crystal, system, functional, remark, result
"HfO2 (amorphous, 6.7 surface F per nm²)", "reaction C4H9S* → C4H8 + S* + H* at a full inhibitor layer of butanethiol (bound by BuSH + F* → C4H9S* + HF; 4.2 per nm²), 1.19 nm² cell", ωB97M-V//r²SCAN+rVV10, r2SCAN+rVV10 missed its lab check on layers' densities and losses; one patch of a glass that a learned potential made; the slab has a lower form, activation energy (E_act) 2.70 eV; energy of reaction to the adsorbed products 1.25 eV; reaction energy including product desorption 1.86 eV; reaction energy for desorption of the gaseous product 0.62 eV
bare TiN(100), "reaction LaCp3 → C15H14La* + H* (by C-H scission, on the surface's metal atoms; LaCp3 = tris(cyclopentadienyl)lanthanum), 1.16 nm² cell", RPBE//r²SCAN+rVV10, r2SCAN+rVV10 missed its lab check on barriers, "E_TS − E_IS, with the adsorbed state as initial state (IS) 1.15 eV; energy of the transition state with respect to the separated reactants 2.04 eV"
"β-Si3N4(0001) with 6.0 OH and 6.0 NH per nm², carrying the product of O-H* + Ru(dmpd)2 → O-Ru(dmpd)* + Hdmpd", "reaction Ru(dmpd)* + H2 → RuH* + Hdmpd, 1.50 nm² cell", r²SCAN+rVV10, not checked against measurements; a spin crossing wasn't calculated; the precursor's own reaction is doubtful; the saddle may be that of another motion; the slab has a lower form, "E_TS − E_IS, with the adsorbed state as initial state (IS) 0.43 eV; energy of the transition state with respect to the separated reactants 0.13 eV"